Relaxed structures from a DFT study of one Ti atom on free-standing pristine monolayer 1H-WSe2, at 4% biaxial tension

They can include metastable forms and reference structures, such as a clean host or a free molecule. Learned potentials proposed many of the starting structures, and made any amorphous part.

A slab (Se54TiW27, net moment 2 μB), relaxed in r2SCAN+rVV10:
82
Lattice="15.4402 8.9144 0 -15.4402 8.9144 0 0 0 17" pbc="T T F"
Se -6.878 3.973 6.312
Se -3.44 3.981 6.325
Se 3.438 3.981 6.325
Se 6.876 3.973 6.312
Se -8.595 6.942 6.322
Se -5.158 6.941 6.306
Se -1.716 6.917 6.323
Se 1.714 6.917 6.322
Se 5.156 6.94 6.306
Se 8.593 6.942 6.322
Se -10.278 9.904 6.325
Se -6.856 9.91 6.307
Se -3.435 9.894 6.307
Se -0.001 9.887 6.312
Se 3.433 9.894 6.307
Se 6.854 9.91 6.307
Se 10.276 9.904 6.325
Se -5.133 12.884 6.324
Se -1.728 12.857 6.322
Se 1.726 12.857 6.322
Se 5.131 12.884 6.324
Se -1.713 0.991 6.44
Se 1.711 0.991 6.44
Se -0.001 3.925 6.388
Se -0.001 15.847 6.444
Se -3.399 15.865 6.391
Se 3.397 15.865 6.392
W -8.587 4.959 7.937
W -5.166 4.972 7.933
W 5.165 4.972 7.933
W 8.585 4.958 7.937
W -6.866 7.931 7.93
W -3.439 7.919 7.93
W -0.001 7.915 7.937
W 3.436 7.918 7.93
W 6.864 7.931 7.93
W -8.557 10.905 7.933
W -5.144 10.892 7.93
W -1.722 10.871 7.933
W 1.72 10.871 7.933
W 5.142 10.892 7.93
W 8.555 10.905 7.933
W -3.507 2.029 7.955
W 3.504 2.027 7.955
W -1.727 4.959 7.964
W 1.724 4.959 7.964
W -10.283 7.931 7.965
W 10.281 7.931 7.965
W -3.427 13.848 7.965
W -0.001 13.764 7.954
W 3.425 13.847 7.965
W -0.001 1.984 8.058
W -13.723 7.928 8.057
W 13.72 7.927 8.057
Se -6.878 3.973 9.552
Se -3.477 4.011 9.572
Se -0.001 4.009 9.609
Se 3.474 4.011 9.572
Se 6.876 3.973 9.553
Se -8.565 6.934 9.563
Se -5.159 6.946 9.551
Se -1.724 6.948 9.562
Se 1.722 6.948 9.562
Se 5.157 6.946 9.551
Se 8.563 6.934 9.563
Se 11.968 6.909 9.607
Se -10.234 9.921 9.572
Se -6.85 9.908 9.551
Se -3.439 9.89 9.551
Se -0.001 9.886 9.552
Se 3.437 9.89 9.55
Se 6.848 9.908 9.551
Se 10.232 9.921 9.572
Se -1.734 12.811 9.575
Se 1.732 12.811 9.575
Se -5.156 12.862 9.562
Se 5.154 12.862 9.562
Se 3.469 15.823 9.607
Se -1.89 1.092 9.668
Se 1.888 1.093 9.669
Se -0.001 15.641 9.663
Ti -0.001 17.821 10.694

A slab (Se54TiW27), relaxed in r2SCAN+rVV10:
82
Lattice="15.4402 8.9144 0 -15.4402 8.9144 0 0 0 17" pbc="T T F"
Se -6.869 3.965 6.14
Se -3.45 3.972 6.14
Se 3.448 3.972 6.14
Se 6.867 3.965 6.139
Se -8.585 6.937 6.138
Se -5.153 6.936 6.139
Se -1.724 6.935 6.146
Se 1.722 6.936 6.144
Se 5.151 6.936 6.14
Se 8.582 6.937 6.138
Se -10.29 9.91 6.146
Se -6.861 9.905 6.13
Se -3.434 9.907 6.13
Se -0.001 9.898 6.138
Se 3.431 9.907 6.13
Se 6.859 9.905 6.13
Se 10.286 9.91 6.144
Se -5.149 12.874 6.13
Se -1.717 12.87 6.139
Se 1.714 12.87 6.14
Se 5.147 12.874 6.13
Se -3.43 15.841 6.146
Se -0.001 15.827 6.14
Se 3.429 15.84 6.144
Se -1.709 0.996 6.22
Se 1.706 0.994 6.22
Se 0 3.953 6.22
W -5.148 10.895 7.75
W 5.146 10.895 7.75
W -3.484 2.021 7.776
W 3.478 2.022 7.777
W -5.157 4.958 7.765
W -1.776 4.974 7.777
W 1.775 4.977 7.776
W 5.155 4.957 7.765
W -10.296 7.923 7.763
W -6.867 7.929 7.754
W -3.439 7.937 7.756
W 0 7.923 7.763
W 3.436 7.937 7.756
W 6.864 7.929 7.754
W 10.292 7.925 7.763
W -8.565 10.894 7.756
W -1.72 10.889 7.754
W 1.717 10.89 7.754
W 8.563 10.894 7.756
W -6.857 13.867 7.754
W -3.44 13.855 7.756
W -0.002 13.856 7.765
W 3.438 13.856 7.756
W 6.855 13.867 7.754
W -1.706 16.776 7.777
W 1.705 16.773 7.776
W -0.001 1.981 7.863
Se -3.469 3.982 9.406
Se 3.466 3.983 9.406
Se -0.001 4.065 9.394
Se -8.577 6.932 9.374
Se -5.157 6.947 9.375
Se 5.155 6.947 9.375
Se 8.575 6.933 9.374
Se -1.734 6.963 9.383
Se 1.732 6.963 9.384
Se -13.637 9.853 9.394
Se -10.261 9.905 9.383
Se -6.855 9.906 9.374
Se -3.437 9.912 9.374
Se -0.001 9.907 9.374
Se 3.435 9.912 9.374
Se 6.852 9.906 9.374
Se 10.258 9.905 9.384
Se 13.634 9.854 9.394
Se -8.562 12.878 9.375
Se -5.151 12.869 9.374
Se -1.724 12.861 9.375
Se 1.721 12.861 9.375
Se 5.149 12.869 9.374
Se 8.56 12.878 9.375
Se -3.449 15.819 9.383
Se -0.001 15.806 9.406
Se 3.447 15.818 9.384
Ti -0.001 1.981 10.87

A slab (Se54TiW27), relaxed in r2SCAN+rVV10:
82
Lattice="15.4402 8.9144 0 -15.4402 8.9144 0 0 0 17" pbc="T T F"
Se -3.458 3.953 6.14
Se -0.04 3.961 6.14
Se 6.858 3.96 6.14
Se -8.601 6.913 6.144
Se -5.175 6.924 6.138
Se -1.743 6.925 6.139
Se 1.687 6.923 6.146
Se 5.132 6.924 6.144
Se 8.561 6.924 6.14
Se 11.993 6.925 6.138
Se -6.88 9.898 6.146
Se -3.451 9.893 6.13
Se -0.023 9.894 6.13
Se 3.409 9.886 6.138
Se 6.841 9.895 6.13
Se 10.269 9.893 6.13
Se 13.696 9.897 6.144
Se -5.163 12.867 6.139
Se -1.738 12.862 6.13
Se 1.694 12.858 6.139
Se 5.124 12.858 6.14
Se 8.557 12.862 6.13
Se -0.02 15.829 6.146
Se 3.409 15.815 6.14
Se 1.7 0.984 6.219
Se 3.41 3.941 6.218
Se -10.324 9.896 6.218
W -0.074 2.009 7.776
W -5.175 4.941 7.754
W -1.747 4.946 7.765
W 8.565 4.945 7.765
W 1.635 4.961 7.777
W 5.185 4.965 7.776
W -10.324 7.847 7.776
W -6.886 7.911 7.763
W -3.457 7.917 7.754
W -0.029 7.925 7.756
W 3.411 7.911 7.763
W 6.846 7.924 7.756
W 10.275 7.917 7.754
W 13.702 7.913 7.763
W -8.553 10.924 7.777
W -5.154 10.883 7.756
W -1.738 10.883 7.75
W 1.691 10.877 7.754
W 5.128 10.878 7.754
W 8.556 10.883 7.75
W 11.973 10.882 7.756
W -0.03 13.842 7.756
W 3.408 13.844 7.765
W 6.849 13.844 7.756
W -3.446 13.855 7.754
W 1.705 16.765 7.777
W 3.409 1.969 7.861
Se 1.605 0.928 9.394
Se -3.469 3.951 9.375
Se -0.058 3.97 9.406
Se 6.876 3.971 9.406
Se 3.41 4.052 9.393
Se -8.583 6.892 9.384
Se -5.167 6.92 9.374
Se -1.747 6.935 9.375
Se 8.565 6.934 9.375
Se 11.985 6.92 9.374
Se 1.677 6.95 9.382
Se 5.142 6.951 9.384
Se -10.227 9.841 9.393
Se -6.851 9.893 9.382
Se -3.445 9.894 9.374
Se -0.027 9.899 9.374
Se 3.409 9.895 9.374
Se 6.845 9.9 9.374
Se 10.263 9.893 9.374
Se 13.668 9.893 9.384
Se 1.686 12.849 9.375
Se 5.131 12.849 9.375
Se -5.152 12.866 9.375
Se -1.741 12.857 9.375
Se 8.56 12.856 9.374
Se -0.039 15.807 9.382
Se 3.41 15.794 9.406
Ti 3.409 1.969 10.87

A slab (Se54TiW27, net moment 2 μB), relaxed in r2SCAN+rVV10:
82
Lattice="15.4402 8.9144 0 -15.4402 8.9144 0 0 0 17" pbc="T T F"
Se -3.4 4.223 6.766
Se 8.377 6.792 6.766
Se 0.278 15.699 6.76
Se -1.701 1.111 6.893
Se 3.429 3.94 6.881
Se -6.816 3.963 6.881
Se 0.028 3.999 6.886
Se -11.891 6.895 6.874
Se -8.516 6.919 6.869
Se 1.73 6.941 6.868
Se 5.107 6.898 6.879
Se -5.126 7.001 6.879
Se -1.667 7.016 6.873
Se -13.676 9.881 6.877
Se -10.273 9.868 6.877
Se -6.853 9.905 6.868
Se -3.404 9.934 6.881
Se 0.051 9.922 6.877
Se 3.484 9.875 6.869
Se 6.893 9.88 6.881
Se 10.335 9.891 6.9
Se -8.616 12.809 6.873
Se -5.156 12.849 6.886
Se 1.818 12.81 6.874
Se 5.215 12.848 6.883
Se -1.661 12.863 6.877
Se -3.521 15.791 6.892
W 0.094 2.013 8.501
W -3.375 2.475 8.499
W -8.515 4.949 8.501
W 5.133 4.913 8.501
W -5.107 5.025 8.5
W 1.733 4.977 8.501
W -1.701 5.054 8.501
W 9.902 7.645 8.499
W -13.584 7.887 8.501
W -10.213 7.891 8.502
W -6.842 7.948 8.502
W 3.429 7.911 8.501
W 6.828 7.869 8.5
W -3.394 7.971 8.501
W 0.046 7.959 8.501
W 12.117 8.862 8.5
W -11.985 10.866 8.501
W -8.576 10.854 8.502
W -5.15 10.884 8.501
W -1.669 10.906 8.501
W 1.794 10.859 8.502
W 5.19 10.859 8.501
W 8.587 10.9 8.5
W -6.934 13.819 8.5
W -3.403 13.786 8.5
W 0.112 13.78 8.501
W 3.511 13.832 8.502
Ti -1.182 16.541 8.499
Se -1.702 1.112 10.107
Se 3.429 3.94 10.122
Se -6.816 3.963 10.121
Se 0.028 3.999 10.116
Se -11.891 6.895 10.129
Se -8.516 6.918 10.134
Se 1.73 6.941 10.134
Se 5.108 6.898 10.123
Se -5.126 7 10.123
Se -1.667 7.016 10.13
Se -13.677 9.881 10.125
Se -10.273 9.869 10.127
Se -6.852 9.905 10.134
Se -3.404 9.934 10.121
Se 0.051 9.922 10.126
Se 3.484 9.875 10.134
Se 6.894 9.88 10.121
Se 10.335 9.891 10.099
Se -8.616 12.809 10.13
Se -5.156 12.85 10.115
Se 1.817 12.81 10.129
Se 5.215 12.847 10.12
Se -1.662 12.864 10.124
Se -3.522 15.791 10.107
Se -3.399 4.221 10.234
Se 8.378 6.792 10.234
Se 0.276 15.699 10.24

A slab (Se54TiW27, net moment 2 μB), relaxed in r2SCAN+rVV10:
82
Lattice="15.4402 8.9144 0 -15.4402 8.9144 0 0 0 17" pbc="T T F"
Se -0.001 4.142 6.811
Se -3.408 4.191 6.792
Se -11.753 6.791 6.791
Se 8.344 6.78 6.785
Se 0.314 15.709 6.829
Se -1.725 1.2 6.852
Se 3.375 3.909 6.881
Se 11.772 6.849 6.861
Se -8.475 6.881 6.869
Se 5.077 6.88 6.876
Se -5.118 6.99 6.875
Se 1.714 6.979 6.871
Se -1.695 7.052 6.869
Se -13.81 9.817 6.947
Se -10.324 9.837 6.882
Se 6.916 9.847 6.877
Se 10.405 9.826 6.933
Se -6.883 9.888 6.867
Se 3.485 9.879 6.866
Se -3.422 9.965 6.878
Se 0.025 9.962 6.878
Se -8.674 12.785 6.873
Se -5.231 12.832 6.88
Se 1.845 12.813 6.881
Se 5.269 12.793 6.873
Se 8.654 12.827 6.878
Se -1.688 12.943 6.891
W -0.023 2.295 8.499
W -3.376 2.39 8.5
W -8.478 4.901 8.499
W 5.078 4.893 8.499
W 8.447 4.884 8.5
W -5.109 5.008 8.499
W 1.696 5.006 8.499
W -1.703 5.088 8.499
W 9.919 7.64 8.5
W -10.187 7.834 8.499
W -6.828 7.931 8.499
W 3.421 7.923 8.499
W 6.798 7.851 8.5
W -3.411 7.997 8.499
W 0.021 7.994 8.499
W 12.274 8.72 8.5
W -12.054 10.832 8.499
W -8.617 10.826 8.499
W 5.215 10.827 8.499
W 8.631 10.843 8.5
W -5.184 10.879 8.499
W 1.792 10.867 8.499
W -1.697 10.957 8.499
W -3.513 13.802 8.5
W 0.138 13.793 8.499
W 3.591 13.799 8.499
W 2.1 16.591 8.499
Ti -0.326 17.466 8.5
Se -1.725 1.2 10.147
Se 3.375 3.909 10.117
Se 11.773 6.848 10.139
Se -8.475 6.882 10.128
Se 5.077 6.88 10.123
Se -5.118 6.991 10.123
Se 1.714 6.979 10.127
Se -1.695 7.052 10.128
Se -13.81 9.817 10.051
Se -10.324 9.837 10.116
Se 6.915 9.847 10.122
Se 10.405 9.826 10.067
Se -6.883 9.888 10.131
Se 3.485 9.879 10.132
Se -3.422 9.964 10.12
Se 0.025 9.961 10.12
Se -8.674 12.784 10.125
Se -5.231 12.832 10.119
Se 1.845 12.813 10.118
Se 5.268 12.793 10.125
Se 8.654 12.828 10.121
Se -1.688 12.943 10.107
Se 0 4.143 10.187
Se -3.408 4.192 10.207
Se -11.753 6.791 10.206
Se 8.344 6.78 10.215
Se 0.315 15.709 10.17

A slab (Se54TiW27), relaxed in r2SCAN+rVV10:
82
Lattice="15.4402 8.9144 0 -15.4402 8.9144 0 0 0 17" pbc="T T F"
Se -3.442 3.962 6.14
Se -0.012 3.963 6.144
Se 3.433 3.961 6.146
Se 6.863 3.963 6.139
Se -8.577 6.936 6.144
Se -5.149 6.931 6.13
Se -1.722 6.933 6.13
Se 1.71 6.925 6.138
Se 5.143 6.933 6.13
Se 8.571 6.932 6.13
Se 11.999 6.937 6.146
Se -10.281 9.913 6.14
Se -6.863 9.906 6.14
Se -3.438 9.901 6.13
Se -0.005 9.897 6.14
Se 3.426 9.896 6.139
Se 6.858 9.901 6.13
Se 10.283 9.906 6.139
Se 13.701 9.912 6.14
Se -5.146 12.877 6.138
Se -1.72 12.867 6.144
Se 1.711 12.854 6.14
Se 5.139 12.868 6.146
Se 8.567 12.878 6.138
Se -13.731 9.894 6.219
Se 0.003 15.849 6.219
Se 3.419 15.851 6.219
W 6.857 7.922 7.75
W -0.066 2.004 7.776
W 1.709 4.95 7.763
W -5.155 4.955 7.754
W -1.726 4.963 7.756
W 5.148 4.963 7.756
W 8.577 4.956 7.754
W -6.854 7.92 7.756
W -3.436 7.922 7.75
W -0.008 7.916 7.754
W 3.429 7.916 7.754
W 10.274 7.921 7.756
W -10.247 7.962 7.776
W 13.672 7.962 7.777
W -11.956 10.914 7.777
W -8.574 10.899 7.766
W -5.146 10.894 7.754
W -1.729 10.882 7.756
W 1.711 10.882 7.765
W 5.149 10.881 7.756
W 8.566 10.894 7.754
W 11.994 10.898 7.765
W 0.003 13.8 7.776
W 3.415 13.804 7.777
W -3.435 13.864 7.763
W 6.858 13.866 7.763
W 1.71 16.836 7.862
Se 1.71 1.091 9.393
Se -3.446 3.973 9.375
Se -0.022 3.99 9.384
Se 3.443 3.989 9.382
Se 6.867 3.974 9.375
Se -8.548 6.931 9.384
Se -5.143 6.932 9.374
Se -1.726 6.939 9.374
Se 1.71 6.933 9.374
Se 5.147 6.938 9.374
Se 8.565 6.933 9.374
Se 11.97 6.931 9.382
Se -10.263 9.923 9.406
Se -6.851 9.904 9.375
Se -3.44 9.895 9.374
Se -0.012 9.888 9.375
Se 3.433 9.887 9.375
Se 6.86 9.895 9.374
Se 10.271 9.904 9.376
Se 13.684 9.924 9.406
Se -1.738 12.844 9.384
Se 1.71 12.833 9.406
Se 5.158 12.845 9.382
Se -5.154 12.873 9.374
Se 8.575 12.873 9.374
Se -0.094 15.794 9.394
Se 3.515 15.795 9.393
Ti 1.711 16.836 10.87

A slab (Se54TiW27, net moment 2 μB), relaxed in r2SCAN+rVV10:
82
Lattice="15.4402 8.9144 0 -15.4402 8.9144 0 0 0 17" pbc="T T F"
Se 3.407 4.205 6.766
Se -8.37 6.776 6.766
Se -0.27 15.682 6.758
Se 1.708 1.094 6.892
Se -3.421 3.923 6.88
Se 6.824 3.946 6.88
Se -0.02 3.982 6.885
Se -5.1 6.881 6.878
Se -1.722 6.925 6.867
Se 8.524 6.902 6.868
Se 11.899 6.878 6.872
Se 1.675 7 6.872
Se 5.134 6.984 6.878
Se -10.328 9.874 6.9
Se -6.886 9.864 6.88
Se -3.476 9.859 6.868
Se -0.043 9.906 6.875
Se 3.412 9.918 6.88
Se 6.86 9.889 6.867
Se 10.281 9.852 6.875
Se 13.684 9.864 6.876
Se -5.208 12.831 6.881
Se -1.81 12.794 6.872
Se 1.669 12.847 6.876
Se 5.163 12.834 6.885
Se 8.624 12.793 6.872
Se 3.527 15.775 6.893
W -0.086 1.996 8.5
W 3.381 2.458 8.5
W -5.125 4.896 8.5
W 8.523 4.932 8.5
W -1.725 4.961 8.5
W 1.709 5.037 8.5
W 5.115 5.008 8.5
W -9.896 7.628 8.499
W -6.82 7.853 8.5
W -3.421 7.894 8.5
W -0.038 7.943 8.5
W 6.85 7.932 8.5
W 10.221 7.874 8.5
W 13.591 7.87 8.5
W 3.402 7.955 8.5
W -12.111 8.846 8.5
W -5.183 10.843 8.5
W -1.786 10.842 8.5
W 8.584 10.837 8.5
W 11.993 10.849 8.5
W -8.581 10.883 8.5
W 1.677 10.89 8.5
W 5.158 10.868 8.5
W -3.503 13.815 8.5
W -0.104 13.764 8.5
W 3.41 13.769 8.5
W 6.941 13.803 8.5
Ti 1.187 16.526 8.5
Se 1.708 1.094 10.107
Se -3.421 3.923 10.12
Se 6.823 3.946 10.12
Se -0.02 3.982 10.115
Se -5.1 6.881 10.122
Se -1.721 6.925 10.133
Se 8.524 6.902 10.132
Se 11.899 6.878 10.128
Se 1.675 7 10.128
Se 5.134 6.984 10.122
Se -10.328 9.874 10.1
Se -6.886 9.863 10.12
Se -3.476 9.859 10.133
Se -0.043 9.906 10.125
Se 3.412 9.918 10.12
Se 6.861 9.889 10.133
Se 10.281 9.852 10.125
Se 13.684 9.864 10.124
Se -5.208 12.831 10.119
Se -1.81 12.794 10.128
Se 1.669 12.847 10.124
Se 5.164 12.834 10.115
Se 8.624 12.793 10.128
Se 3.527 15.775 10.107
Se 3.407 4.205 10.234
Se -8.37 6.776 10.234
Se -0.27 15.683 10.241

A slab (Se54TiW27, net moment 2 μB), relaxed in r2SCAN+rVV10:
82
Lattice="15.4402 8.9144 0 -15.4402 8.9144 0 0 0 17" pbc="T T F"
Se 3.413 4.24 6.785
Se -8.393 6.797 6.792
Se -1.968 12.725 6.793
Se 5.301 12.785 6.812
Se -0.279 15.642 6.829
Se 1.759 1.238 6.861
Se -3.386 3.922 6.879
Se 6.784 3.944 6.877
Se 0.002 4.057 6.88
Se -11.825 6.836 6.852
Se -5.113 6.879 6.876
Se 8.527 6.899 6.867
Se -1.721 6.958 6.868
Se 5.133 7.02 6.877
Se 1.682 7.061 6.874
Se -10.419 9.847 6.933
Se -3.529 9.841 6.87
Se 13.768 9.846 6.893
Se -6.944 9.863 6.878
Se 6.901 9.882 6.872
Se 10.329 9.854 6.879
Se -0.045 9.964 6.883
Se 3.411 9.979 6.882
Se -5.281 12.812 6.874
Se 8.669 12.798 6.87
Se 1.68 12.994 6.948
Se -3.552 15.766 6.882
W -0.016 2.085 8.5
W 3.371 2.447 8.5
W -5.095 4.897 8.5
W 8.483 4.926 8.5
W -1.712 4.992 8.5
W 5.113 5.043 8.5
W 1.72 5.099 8.5
W -9.969 7.67 8.5
W -6.835 7.862 8.5
W -3.444 7.889 8.5
W 6.865 7.932 8.5
W 10.229 7.87 8.5
W -0.043 7.992 8.5
W 3.412 8.012 8.5
W -12.311 8.781 8.5
W -5.243 10.833 8.5
W -1.849 10.846 8.5
W 8.627 10.841 8.5
W 12.052 10.847 8.5
W -8.651 10.875 8.5
W 5.201 10.885 8.5
W 1.681 10.965 8.5
W -0.407 13.657 8.5
W 3.713 13.729 8.5
W -3.571 13.761 8.5
W 6.972 13.786 8.5
Ti 1.562 15.322 8.5
W -1.851 16.753 8.5
Se 1.759 1.238 10.139
Se -3.386 3.923 10.121
Se 6.784 3.944 10.122
Se 0.002 4.057 10.12
Se -11.825 6.836 10.147
Se -5.113 6.879 10.124
Se 8.527 6.899 10.134
Se -1.721 6.958 10.132
Se 5.133 7.02 10.123
Se 1.682 7.061 10.126
Se -10.419 9.847 10.067
Se -3.529 9.841 10.13
Se 13.768 9.847 10.108
Se -6.944 9.862 10.122
Se 6.901 9.882 10.128
Se 10.329 9.854 10.121
Se -0.045 9.964 10.117
Se 3.411 9.979 10.118
Se -5.281 12.811 10.126
Se 8.668 12.798 10.13
Se 1.68 12.993 10.052
Se -3.552 15.766 10.119
Se 3.413 4.24 10.215
Se -8.393 6.797 10.208
Se -1.968 12.725 10.207
Se 5.301 12.785 10.188
Se -0.279 15.642 10.172

A slab (Se54TiW27, net moment 2 μB), relaxed in r2SCAN+rVV10:
82
Lattice="15.4402 8.9144 0 -15.4402 8.9144 0 0 0 17" pbc="T T F"
Se 0.024 4.215 6.767
Se -3.638 15.699 6.766
Se 3.7 15.69 6.759
Se -1.68 0.969 6.9
Se 1.723 1.105 6.893
Se -6.801 3.925 6.882
Se -3.392 3.956 6.881
Se 3.451 3.993 6.886
Se -8.468 6.887 6.873
Se -5.093 6.911 6.869
Se 5.153 6.934 6.868
Se 8.532 6.891 6.879
Se -1.703 6.994 6.879
Se 1.756 7.009 6.873
Se -10.253 9.873 6.877
Se -6.85 9.861 6.876
Se -3.429 9.898 6.868
Se 0.02 9.927 6.881
Se 3.475 9.914 6.876
Se 6.908 9.868 6.869
Se 10.318 9.873 6.881
Se -8.588 12.847 6.881
Se -5.192 12.802 6.872
Se -1.731 12.843 6.886
Se 5.241 12.802 6.873
Se 1.763 12.855 6.877
Se -0.093 15.783 6.893
W -3.427 1.978 8.501
W 0.049 2.468 8.5
W -8.506 4.909 8.501
W -5.091 4.941 8.501
W -1.683 5.018 8.501
W 1.722 5.047 8.501
W 5.156 4.97 8.501
Ti -13.196 7.621 8.5
W -10.161 7.879 8.5
W -6.79 7.883 8.501
W -3.419 7.941 8.501
W 6.853 7.903 8.501
W 10.253 7.862 8.5
W 0.029 7.964 8.501
W 3.47 7.952 8.501
W -15.338 8.855 8.499
W -5.152 10.847 8.501
W -11.923 10.921 8.5
W -8.562 10.858 8.501
W -1.726 10.877 8.501
W 1.755 10.898 8.501
W 5.218 10.851 8.501
W 8.615 10.852 8.501
W -6.883 13.82 8.501
W -3.509 13.812 8.5
W 0.022 13.778 8.5
W 3.536 13.771 8.5
W -2.112 16.551 8.5
Se -1.68 0.969 10.1
Se 1.723 1.104 10.107
Se -6.801 3.925 10.12
Se -3.392 3.955 10.121
Se 3.451 3.992 10.116
Se -8.468 6.887 10.128
Se -5.093 6.911 10.133
Se 5.153 6.934 10.134
Se 8.532 6.891 10.123
Se -1.703 6.994 10.123
Se 1.756 7.009 10.13
Se -10.254 9.873 10.124
Se -6.85 9.861 10.126
Se -3.429 9.898 10.134
Se 0.02 9.927 10.121
Se 3.475 9.914 10.126
Se 6.908 9.868 10.133
Se 10.318 9.873 10.12
Se -8.588 12.847 10.121
Se -5.192 12.802 10.129
Se -1.731 12.843 10.115
Se 5.241 12.802 10.129
Se 1.763 12.855 10.124
Se -0.093 15.784 10.107
Se 0.024 4.214 10.235
Se -3.638 15.7 10.234
Se 3.7 15.69 10.241

A slab (Se54TiW27, net moment 2 μB), relaxed in r2SCAN+rVV10:
82
Lattice="15.4402 8.9144 0 -15.4402 8.9144 0 0 0 17" pbc="T T F"
Se -0.002 4.197 6.765
Se -11.807 6.816 6.765
Se 11.805 6.816 6.765
Se -1.747 1.008 6.906
Se 1.745 1.009 6.905
Se -6.832 3.944 6.88
Se 6.83 3.944 6.88
Se -3.423 3.985 6.881
Se 3.421 3.984 6.881
Se -8.51 6.906 6.874
Se -5.126 6.937 6.871
Se 5.124 6.937 6.871
Se 8.509 6.906 6.875
Se -1.727 7.006 6.875
Se 1.725 7.006 6.875
Se -10.279 9.885 6.881
Se -6.871 9.884 6.871
Se -3.446 9.922 6.871
Se -0.001 9.941 6.88
Se 3.444 9.922 6.871
Se 6.869 9.884 6.871
Se 10.277 9.886 6.881
Se -5.205 12.831 6.875
Se 5.203 12.831 6.875
Se -1.742 12.873 6.881
Se 1.738 12.873 6.881
Se -0.001 15.812 6.907
Ti -0.001 0.001 8.5
W -3.476 2.006 8.5
W 3.473 2.006 8.5
W -0.002 2.448 8.5
W -8.535 4.928 8.5
W 8.533 4.927 8.5
W -5.127 4.965 8.5
W -1.702 5.037 8.5
W 1.7 5.037 8.5
W 5.125 4.965 8.5
W -13.32 7.693 8.5
W 13.32 7.69 8.5
W -10.228 7.868 8.499
W -6.829 7.913 8.5
W 6.827 7.913 8.5
W 10.227 7.869 8.5
W -3.44 7.959 8.5
W -0.001 7.974 8.5
W 3.438 7.959 8.499
W -8.578 10.871 8.5
W -5.174 10.87 8.5
W -1.739 10.907 8.5
W 1.736 10.908 8.5
W 5.172 10.87 8.5
W 8.576 10.871 8.5
W -3.512 13.838 8.5
W -0.002 13.816 8.5
W 3.509 13.838 8.5
Se -1.748 1.008 10.094
Se 1.745 1.009 10.094
Se -6.832 3.944 10.12
Se 6.83 3.944 10.12
Se -3.423 3.985 10.118
Se 3.421 3.984 10.118
Se -8.511 6.906 10.125
Se -5.126 6.937 10.128
Se 5.124 6.937 10.128
Se 8.509 6.906 10.125
Se -1.727 7.006 10.125
Se 1.725 7.006 10.125
Se -10.279 9.885 10.118
Se -6.871 9.884 10.128
Se -3.446 9.922 10.129
Se -0.001 9.941 10.12
Se 3.444 9.922 10.129
Se 6.869 9.884 10.129
Se 10.277 9.885 10.118
Se -5.206 12.831 10.125
Se 5.203 12.831 10.124
Se -1.742 12.873 10.119
Se 1.738 12.873 10.119
Se -0.001 15.812 10.093
Se -0.001 4.197 10.234
Se -11.806 6.816 10.234
Se 11.805 6.816 10.235

A slab (Se54TiW27, net moment 2 μB), relaxed in r2SCAN+rVV10:
82
Lattice="15.4402 8.9144 0 -15.4402 8.9144 0 0 0 17" pbc="T T F"
Se 1.713 1.273 6.577
Se -6.855 3.965 6.736
Se -3.422 3.972 6.732
Se -0.022 4.026 6.717
Se 3.448 4.026 6.717
Se 6.848 3.972 6.732
Se -5.109 6.933 6.717
Se 8.534 6.933 6.717
Se -1.693 6.971 6.74
Se 5.119 6.971 6.74
Se -10.258 9.877 6.744
Se -6.852 9.919 6.726
Se -3.423 9.917 6.745
Se 6.848 9.917 6.745
Se 10.278 9.919 6.726
Se 13.684 9.877 6.744
Se -5.16 12.879 6.736
Se -11.871 6.857 6.798
Se -8.531 6.929 6.767
Se 11.957 6.929 6.767
Se 1.713 6.976 6.757
Se 0.03 9.955 6.799
Se 3.396 9.955 6.799
Se -1.711 12.882 6.821
Se 5.137 12.882 6.821
Se -0.144 15.772 6.798
Se 1.713 12.964 6.942
W -13.727 8.058 7.899
W -0.054 2.034 8.311
W 3.48 2.034 8.311
W -5.131 4.958 8.35
W 8.557 4.958 8.35
W -6.795 7.934 8.345
W 10.221 7.934 8.345
W -3.443 1.989 8.355
W -8.529 4.939 8.391
W -1.716 4.988 8.356
W 1.713 4.978 8.353
W 5.142 4.988 8.356
W -10.197 7.916 8.433
W -3.418 7.929 8.357
W 6.843 7.93 8.357
W 13.623 7.916 8.433
W 0.002 7.95 8.389
W 3.423 7.95 8.389
W -8.572 10.904 8.355
W -5.155 10.902 8.358
W -1.732 10.877 8.401
W 5.158 10.877 8.401
W 8.58 10.902 8.358
W -3.486 13.854 8.391
W 1.713 10.929 8.47
W -0.093 13.878 8.548
W 3.519 13.878 8.548
Se -13.727 9.853 9.798
Se -1.733 1.024 9.981
Se -6.816 3.954 9.993
Se -3.425 3.974 9.973
Se -0.008 3.98 9.963
Se 3.434 3.98 9.963
Se 6.85 3.974 9.973
Se -8.421 6.938 9.994
Se -5.109 6.931 9.976
Se -1.716 6.948 9.993
Se 1.713 6.937 9.999
Se 5.142 6.948 9.993
Se 8.535 6.931 9.976
Se 11.847 6.938 9.994
Se -10.281 9.938 9.981
Se -6.855 9.913 9.974
Se -3.462 9.889 9.994
Se -0.017 9.902 10.045
Se 3.443 9.902 10.045
Se 6.888 9.889 9.994
Se 10.281 9.913 9.974
Se -5.199 12.868 9.993
Se -1.831 12.793 10.052
Se 5.257 12.793 10.052
Se 1.713 12.914 10.139
Ti 1.713 16.22 10.114
Se -11.416 6.716 10.423
Se -0.599 15.63 10.423
